the aqueous oxidation of the Si-Ge bond of Si(OSiH3)3-GeH3 (a cluster model of SiGe under its native oxide) by HO2⁻ (3 further explicit waters, etchant at 1 mol/L, multistep oxidation) was studied in r2SCAN-D4/SMD//B3LYP-D4 (remark: this method missed its lab check), where its Gibbs free energy of the reactant complex relative to the separated reactants at 25 °C equals 22.9 kJ mol⁻¹, its Gibbs energy of the addition intermediate at 25 °C measured from the isolated reactants equals -11.0 kJ mol⁻¹, its G$_{rel}$ of TS2 (Ge–O formation, Si–Ge and O–O scission, H-transfer, 25 °C, zero at isolated reactants) equals -11.0 kJ mol⁻¹ and its ΔG(separated reactants → product complex) at 25 °C equals -469.8 kJ mol⁻¹.

Within r2SCAN-D4/SMD//B3LYP-D4, the aqueous cleavage of the As-O bond of As(OH)2-OAs(OH)2 (a cluster model of the native oxide of a III-V compound of As) by OH⁻ (associative attack at 1 molar etchant, with 3 more water molecules included explicitly) (remark: this method missed its lab check) is found to have a Gibbs free energy of the reactant complex relative to the separated reactants at 25 °C of -18.8 kJ mol⁻¹, a relative Gibbs energy of TS1 (As-O formation, 25 °C, separated reactants taken as zero) of 27.4 kJ mol⁻¹, a Gibbs energy of the addition intermediate at 25 °C measured from the isolated reactants of 21.5 kJ mol⁻¹, a ΔG‡(TS2) with respect to the separated reactants for As–O bond scission at 25 °C of 38.9 kJ mol⁻¹ and a ΔG(separated reactants → product complex) at 25 °C of -20.9 kJ mol⁻¹.

Si–Si scission of SiH$_2$(SiH$_3$)-SiH$_3$ (a cluster representing silicon) by HF in combination with HCl in aqueous medium (extra explicit H2O: 3, etchant: 1 mol/L, preassociated, pathway: direct, no adduct) was studied in r2SCAN-D4/SMD//B3LYP-D4 (remark: this method missed its lab check; a structure keeps a stray imaginary mode), where its Gibbs free energy of the reactant complex relative to the separated reactants at 25 °C equals 31.8 kJ mol⁻¹.

H$_2$SO$_4$-mediated Si–O bond hydrolysis in Si(OSiH$_3$)$_2$F–OSiH$_3$ (SiO$_2$ cluster model) in water (reactants plus 3 explicit H2O, preformed etchant complex conc. 1 M, associative mechanism) was studied in LC-ωPBE-D3(BJ)/SMD//B3LYP-D4 (remark: this method missed its lab check), where its Gibbs free energy of the reactant complex relative to the separated reactants at 25 °C equals 30.6 kJ mol⁻¹, its relative Gibbs energy of TS1 (Si-O formation, 25 °C, separated reactants taken as zero) equals 65.7 kJ mol⁻¹, its free energy of intermediate 1 (adduct) at 25 °C with respect to the separated reactants equals 58.3 kJ mol⁻¹, its free energy at 25 °C of the second activated complex (2 hydrogen transfers) relative to the sum of the individual reactant free energies equals 68.7 kJ mol⁻¹, its ΔG(separated reactants → adduct Int2) at 25 °C equals 62.8 kJ mol⁻¹ and its ΔG(TS3, Si–O cleavage) vs. separated reactants at 25 °C equals 68.8 kJ mol⁻¹.

In–As bond scission in In(OH)$_2$(H$_2$O)-AsH$_2$, a molecular model of InAs, via acidic hydrolysis with H$_3$O⁺ in water (3 additional explicit water molecules, 1 M etchant, hydrolysis) was studied in PBE0-D3(BJ)/SMD//B3LYP-D4 (remark: this method missed its lab check; includes the metal's uptake of water; the metal may hold too few waters), where its Gibbs free energy of the reactant complex relative to the separated reactants at 25 °C equals -38.1 kJ mol⁻¹, its Gibbs energy of the first transition state relative to the separated reactants (3 H transfers, 25 °C) equals 48.6 kJ/mol, its ΔG(intermediate) vs. separated reactants (bond intact, no new ligand on the metal except H2O, 25 °C) equals 10.0 kJ mol⁻¹, its ΔG‡(TS2) with respect to the separated reactants for In–As bond scission at 25 °C equals 36.9 kJ mol⁻¹ and its ΔG(separated reactants → product complex) at 25 °C equals 25.0 kJ mol⁻¹.

the aqueous cleavage of the Si-N bond of Si(NH2)3-N(CH3)2 (a cluster model of SiCN) by OH⁻ (3 further explicit waters, etchant at 1 mol/L, associative path) was studied in LC-ωPBE-D3(BJ)/SMD//B3LYP-D4 (remark: this method missed its lab check), where its Gibbs free energy of the reactant complex relative to the separated reactants at 25 °C equals 36.6 kJ mol⁻¹, its first transition-state free energy with respect to infinitely separated reactants (silicon–oxygen bond formation and hydrogen transfer, 25 °C) equals 71.8 kJ mol⁻¹, its free energy of intermediate 1 (adduct) at 25 °C with respect to the separated reactants equals 53.4 kJ mol⁻¹, its ΔG(separated reactants → adduct Int2) at 25 °C equals 18.8 kJ mol⁻¹, its ΔG(TS3, Si–N cleavage) vs. separated reactants at 25 °C equals 25.2 kJ mol⁻¹ and its ΔG(separated reactants → product complex) at 25 °C equals -37.0 kJ mol⁻¹.

Within ωB97M-V/C-PCM//B3LYP-D4, Si–C bond scission in Si(CH$_3$)$_3$-CH$_3$, a molecular model of low-k organosilicate glass, via acidic hydrolysis with H$_3$O⁺ in water (extra explicit H2O: 3, etchant: 1 mol/L, mechanism: dissociative) (remark: this method missed its lab check; probably too high, as the hydronium must stay beside the bond) is found to have a Gibbs free energy of the reactant complex relative to the separated reactants at 25 °C of 46.3 kJ mol⁻¹, a Gibbs energy of the first transition state relative to the separated reactants (Si-C breaks and H transfer, 25 °C) of 158.6 kJ/mol, a free-energy change at 25 °C from the separated reactants to the intermediate with the bond broken and the site left vacant of 133.3 kJ mol⁻¹, a ΔG(TS2, Si–O formation + H transfer) vs. separated reactants at 25 °C of 132.7 kJ mol⁻¹ and a ΔG(separated reactants → product complex) at 25 °C of -54.2 kJ mol⁻¹.

Si-H oxidation of SiF$_3$-H by HO$_2$⁻(aq) (3 additional explicit water molecules, 1 M etchant, stepwise oxidation) was studied in DLPNO-CCSD(T)/CBS//B3LYP-D4 plus ωB97M-V/SMD solvation (remark: this method missed its lab check), where its Gibbs free energy of the reactant complex relative to the separated reactants at 25 °C equals 16.9 kJ mol⁻¹, its Gibbs energy of the addition intermediate at 25 °C measured from the isolated reactants equals -56.6 kJ mol⁻¹, its G(TS2) − G(separated reactants) at 25 °C (TS2: H–O formation, Si–H and O–O cleavage) equals 0.2 kJ mol⁻¹ and its ΔG(separated reactants → product complex) at 25 °C equals -525.8 kJ mol⁻¹.

the aqueous cleavage of the Si-O bond of Si(C3H7)(OH)2-OSiH3 (a cluster model of a low-k film or a silane's monolayer) by F⁻ (3 further explicit waters, etchant at 1 mol/L, associative path) was studied in LC-ωPBE-D3(BJ)/SMD//B3LYP-D4 (remark: this method missed its lab check), where its Gibbs free energy of the reactant complex relative to the separated reactants at 25 °C equals 27.2 kJ mol⁻¹, its relative Gibbs energy of TS1 (Si-F formation, 25 °C, separated reactants taken as zero) equals 69.2 kJ mol⁻¹, its Gibbs energy of the addition intermediate at 25 °C measured from the isolated reactants equals 55.3 kJ mol⁻¹, its ΔG‡(TS2) with respect to the separated reactants for Si–O bond scission at 25 °C equals 77.0 kJ mol⁻¹ and its ΔG(separated reactants → product complex) at 25 °C equals 44.0 kJ mol⁻¹.

the aqueous cleavage of the Si-P bond of SiH2(OH)-PH2 (a cluster model of phosphorus-doped silicon) by HF (associative attack at 1 molar etchant, with 3 more water molecules included explicitly) was studied in ωB97M-V/SMD//B3LYP-D4 (remark: this method missed its lab check), where its Gibbs free energy of the reactant complex relative to the separated reactants at 25 °C equals 25.9 kJ mol⁻¹, its ΔG(separated reactants → TS1) for Si-F formation with 2 H transfers at 25 °C equals 54.3 kJ mol⁻¹, its Gibbs energy of the addition intermediate at 25 °C measured from the isolated reactants equals 53.8 kJ mol⁻¹ and its ΔG(separated reactants → product complex) at 25 °C equals -70.4 kJ mol⁻¹.

the breaking of the Si-N bond in a cluster model of SiCN, Si(CH$_3$)$_2$(NH$_2$)-NHSiH$_3$, by HF with H$_3$O⁺ participation in the aqueous phase (reactants plus 3 explicit H2O, preformed etchant complex conc. 1 M, associative mechanism) was studied in ωB97M-V/SMD//B3LYP-D4 (remark: this method missed its lab check), where its Gibbs free energy of the reactant complex relative to the separated reactants at 25 °C equals -43.8 kJ mol⁻¹, its first transition-state free energy with respect to infinitely separated reactants (silicon–fluorine bond formation and hydrogen transfer, 25 °C) equals -16.6 kJ mol⁻¹, its free energy of intermediate 1 (adduct) at 25 °C with respect to the separated reactants equals -44.2 kJ mol⁻¹, its ΔG(separated reactants → adduct Int2) at 25 °C equals -78.1 kJ mol⁻¹, its ΔG(TS3, Si–N cleavage) vs. separated reactants at 25 °C equals -58.4 kJ mol⁻¹ and its ΔG(separated reactants → product complex) at 25 °C equals -100.9 kJ mol⁻¹.

Within r2SCAN-D4/SMD//B3LYP-D4, the aqueous cleavage of the Si-O bond of SiF3-OSiH3 (a cluster model of SiO2) by HF with acetic acid (3 further explicit waters, etchant at 1 mol/L, its parts already together, associative path) (remark: this method missed its lab check) is found to have a Gibbs free energy of the reactant complex relative to the separated reactants at 25 °C of 21.0 kJ mol⁻¹, a first transition-state free energy with respect to infinitely separated reactants (silicon–fluorine bond formation and hydrogen transfer, 25 °C) of 20.7 kJ mol⁻¹, a free energy of intermediate 1 (adduct) at 25 °C with respect to the separated reactants of -5.4 kJ mol⁻¹, a relative Gibbs energy of TS2 at 25 °C (forming Si–O bond, 2 H transfers, separated reactants = 0) of 4.7 kJ mol⁻¹, a ΔG(separated reactants → adduct Int2) at 25 °C of -10.5 kJ mol⁻¹ and a ΔG(TS3, Si–O cleavage) vs. separated reactants at 25 °C of 13.2 kJ mol⁻¹.

the Si–C cleavage reaction Si(OH)$_3$–CH$_3$ + H2O in aqueous solution (ethylenediamine-assisted, cluster model of low-k OSG) (associative attack at 1 molar etchant, with 3 more water molecules included explicitly) was studied in PBE0-D3(BJ)/SMD//B3LYP-D4 (remark: this method missed its lab check), where its Gibbs free energy of the reactant complex relative to the separated reactants at 25 °C equals 3.4 kJ mol⁻¹, its first transition-state free energy with respect to infinitely separated reactants (silicon–oxygen bond formation and hydrogen transfer, 25 °C) equals 58.9 kJ mol⁻¹, its Gibbs energy of the addition intermediate at 25 °C measured from the isolated reactants equals 55.3 kJ mol⁻¹, its free energy of the second transition state (Si–C bond breaking and hydrogen transfer) relative to the isolated reactants at 25 °C equals 151.0 kJ mol⁻¹ and its ΔG(separated reactants → product complex) at 25 °C equals -86.9 kJ mol⁻¹.

the aqueous cleavage of the Si-Br bond of Si(SiH3)3-Br (a cluster model of silicon after a halogen's etch) by water (helped by F⁻) (associative attack at 1 molar etchant, with 3 more water molecules included explicitly) was studied in ωB97M-V/C-PCM//B3LYP-D4 (remark: this method missed its lab check), where its Gibbs free energy of the reactant complex relative to the separated reactants at 25 °C equals 31.8 kJ mol⁻¹, its Gibbs energy of the addition intermediate at 25 °C measured from the isolated reactants equals -4.8 kJ mol⁻¹ and its ΔG(separated reactants → product complex) at 25 °C equals -38.2 kJ mol⁻¹.

the aqueous cleavage of the Si-O bond of Si(OH)2F-OSi(OH)3 (a cluster model of SiO2) by F⁻ with NH4⁺ (3 further explicit waters, etchant at 1 mol/L, its parts already together, associative path) was studied in LC-ωPBE-D3(BJ)/SMD//B3LYP-D4 (remark: this method missed its lab check), where its Gibbs free energy of the reactant complex relative to the separated reactants at 25 °C equals -4.4 kJ mol⁻¹, its relative Gibbs energy of TS1 (Si-F formation, 25 °C, separated reactants taken as zero) equals 23.1 kJ mol⁻¹, its Gibbs energy of the addition intermediate at 25 °C measured from the isolated reactants equals -0.8 kJ mol⁻¹, its ΔG‡(TS2) with respect to the separated reactants for Si–O bond scission at 25 °C equals 57.7 kJ mol⁻¹ and its ΔG(separated reactants → product complex) at 25 °C equals 18.5 kJ mol⁻¹.

Within PBE0-D3(BJ)/SMD//B3LYP-D4, the aqueous cleavage of the B-O bond of B(OH)2-OSi(OH)3 (a cluster model of borosilicate glass) by two HF (reactants plus 3 explicit H2O, preformed etchant complex conc. 1 M, associative mechanism) (remark: this method missed its lab check) is found to have a Gibbs free energy of the reactant complex relative to the separated reactants at 25 °C of 16.0 kJ mol⁻¹, a first transition-state free energy with respect to infinitely separated reactants (boron–fluorine bond formation and hydrogen transfer, 25 °C) of 47.3 kJ mol⁻¹, a free energy of intermediate 1 (adduct) at 25 °C with respect to the separated reactants of 12.0 kJ mol⁻¹, a ΔG(separated reactants → TS2) at 25 °C (H transfer) of 25.7 kJ mol⁻¹, a ΔG(separated reactants → adduct Int2) at 25 °C of 9.6 kJ mol⁻¹ and a free energy of TS3 with respect to the isolated reactants at 25 °C for B–O bond cleavage with 3 hydrogen transfers of 44.0 kJ mol⁻¹.

the aqueous cleavage of the Si-N bond of Si(NH2)3-NHSiH3 (a cluster model of silicon nitride) by acetic acid (associative attack at 1 molar etchant, with 3 more water molecules included explicitly) was studied in ωB97M-V/SMD//B3LYP-D4 (remark: this method missed its lab check), where its Gibbs free energy of the reactant complex relative to the separated reactants at 25 °C equals 10.4 kJ mol⁻¹, its first transition-state free energy with respect to infinitely separated reactants (silicon–oxygen bond formation and hydrogen transfer, 25 °C) equals 35.3 kJ mol⁻¹, its free energy of intermediate 1 (adduct) at 25 °C with respect to the separated reactants equals -8.5 kJ mol⁻¹, its free energy at 25 °C of the second activated complex (2 hydrogen transfers) relative to the sum of the individual reactant free energies equals 14.9 kJ mol⁻¹, its ΔG(separated reactants → adduct Int2) at 25 °C equals -41.7 kJ mol⁻¹ and its relative Gibbs energy of the third transition state (Si-O bond formation, 25 °C, separated reactants = 0) equals 5.4 kJ mol⁻¹.

Within ωB97M-V/C-PCM//B3LYP-D4, wet-chemical Ge-H bond oxidation by aqueous H$_2$O$_2$ in a Ge(SiH$_3$)$_3$-H cluster representing SiGe (concerted oxidation with 3 additional explicit waters, etchant concentration 1 mol L⁻¹) (remark: this method missed its lab check) is found to have a Gibbs free energy of the reactant complex relative to the separated reactants at 25 °C of 39.0 kJ mol⁻¹ and a ΔG(separated reactants → product complex) at 25 °C of -322.0 kJ mol⁻¹.

HF-mediated Si–O bond hydrolysis in Si(OH)F$_2$–OSiH$_3$ (SiO$_2$ cluster model) in water (associative attack at 1 molar etchant, with 3 more water molecules included explicitly) was studied in ωB97M-V/C-PCM//B3LYP-D4 (remark: this method missed its lab check), where its Gibbs free energy of the reactant complex relative to the separated reactants at 25 °C equals 24.3 kJ mol⁻¹, its relative Gibbs energy of TS1 (Si-O formation, 25 °C, separated reactants taken as zero) equals 45.5 kJ mol⁻¹, its free energy of intermediate 1 (adduct) at 25 °C with respect to the separated reactants equals 34.5 kJ mol⁻¹, its free energy at 25 °C of the second activated complex (3 hydrogen transfers) relative to the sum of the individual reactant free energies equals 62.3 kJ mol⁻¹, its ΔG(separated reactants → adduct Int2) at 25 °C equals 52.9 kJ mol⁻¹ and its free energy of the third activated complex (H transfer) relative to the sum of the individual reactant free energies at 25 °C equals 60.8 kJ mol⁻¹.

the aqueous reaction of HCl with [In(OH)$_3$-NH$_2$]⁻, a cluster representing InN in base, to break the In-N bond (pathway with the new ligand coordinating to the metal first, 3 additional explicit waters, preformed etchant complex at 1 mol/L) was studied in ωB97M-V/SMD//B3LYP-D4 (remark: this method missed its lab check; includes the metal's uptake of water; the metal may hold too few waters), where its Gibbs free energy of the reactant complex relative to the separated reactants at 25 °C equals -124.1 kJ mol⁻¹, its relative Gibbs energy of TS1 (In-Cl formation, 25 °C, separated reactants taken as zero) equals -107.5 kJ mol⁻¹, its G(intermediate) − G(separated reactants) at 25 °C (bond intact, new non-aqua ligand on the metal) equals -138.2 kJ mol⁻¹, its ΔG‡(TS2) with respect to the separated reactants for In–N bond scission at 25 °C equals -100.4 kJ mol⁻¹ and its ΔG(separated reactants → product complex) at 25 °C equals -117.4 kJ mol⁻¹.

Within r2SCAN-D4/SMD//B3LYP-D4, the aqueous cleavage of the Si-N bond of Si(NH2)2F-NHSiH3 (a cluster model of silicon nitride) by HF (1 further explicit water, etchant at 1 mol/L, associative path) (remark: this method missed its lab check) is found to have a Gibbs free energy of the reactant complex relative to the separated reactants at 25 °C of 9.8 kJ mol⁻¹, a relative Gibbs energy of TS1 (Si-F formation, 25 °C, separated reactants taken as zero) of 25.1 kJ mol⁻¹, a free energy of intermediate 1 (adduct) at 25 °C with respect to the separated reactants of -61.0 kJ mol⁻¹, a free energy at 25 °C of the second activated complex (2 hydrogen transfers) relative to the sum of the individual reactant free energies of 9.3 kJ mol⁻¹, a ΔG(separated reactants → adduct Int2) at 25 °C of -23.3 kJ mol⁻¹ and a ΔG(TS3, Si–N cleavage) vs. separated reactants at 25 °C of -20.8 kJ mol⁻¹.

the aqueous SiH$_2$(OH)-GeH$_3$ + F⁻ reaction (Si–Ge cleavage, SiGe cluster model) (associative attack at 1 molar etchant, with 3 more water molecules included explicitly) was studied in PBE0-D3(BJ)/SMD//B3LYP-D4 (remark: this method missed its lab check), where its Gibbs free energy of the reactant complex relative to the separated reactants at 25 °C equals 19.6 kJ mol⁻¹, its free energy of intermediate 1 (adduct) at 25 °C with respect to the separated reactants equals 34.8 kJ mol⁻¹, its ΔG‡(TS2) with respect to the separated reactants for Si–Ge bond scission at 25 °C equals 37.3 kJ mol⁻¹, its ΔG(separated reactants → Int2) at 25 °C, with the bond cleaved and a new substituent on the central atom equals 26.7 kJ mol⁻¹, its free energy of the third activated complex (H transfer) relative to the sum of the individual reactant free energies at 25 °C equals 27.7 kJ mol⁻¹ and its ΔG(separated reactants → product complex) at 25 °C equals -38.1 kJ mol⁻¹.

the aqueous cleavage of the Si-Ge bond of Si(OSiH3)3-GeH3 (a cluster model of SiGe under its native oxide) by water (associative pathway in pure water, 3 extra explicit H2O) was studied in ωB97M-V/C-PCM//B3LYP-D4 (remark: this method missed its lab check), where its Gibbs free energy of the reactant complex relative to the separated reactants at 25 °C equals 34.5 kJ mol⁻¹, its relative Gibbs energy of TS1 (Si-O formation, 25 °C, separated reactants taken as zero) equals 58.1 kJ mol⁻¹, its free energy of intermediate 1 (adduct) at 25 °C with respect to the separated reactants equals 58.8 kJ mol⁻¹, its free energy of the second transition state (Si–Ge bond breaking and hydrogen transfer) with respect to the isolated reactants at 25 °C equals 100.1 kJ mol⁻¹, its ΔG(separated reactants → Int2) at 25 °C, with the bond cleaved and a new substituent on the central atom equals 62.7 kJ mol⁻¹ and its ΔG(separated reactants → product complex) at 25 °C equals -79.5 kJ mol⁻¹.

Within r2SCAN-D4/SMD//B3LYP-D4, the Si-Si bond-breaking attack of HF$_2$⁻(aq) on the Si(OH)$_2$F-SiH$_3$ cluster model of silicon (associative attack at 1 molar etchant, with 3 more water molecules included explicitly) (remark: this method missed its lab check) is found to have a Gibbs free energy of the reactant complex relative to the separated reactants at 25 °C of -0.2 kJ mol⁻¹, a relative Gibbs energy of TS1 (Si-F formation, 25 °C, separated reactants taken as zero) of 15.9 kJ mol⁻¹, a free energy of intermediate 1 (adduct) at 25 °C with respect to the separated reactants of 1.7 kJ mol⁻¹, a free energy of the Si–Si cleavage transition state TS2 at 25 °C relative to the reactants at infinite separation of 59.9 kJ mol⁻¹, a ΔG(separated reactants → Int2) at 25 °C, with the bond cleaved and a new substituent on the central atom of 25.1 kJ mol⁻¹ and a ΔG(separated reactants → product complex) at 25 °C of -122.2 kJ mol⁻¹.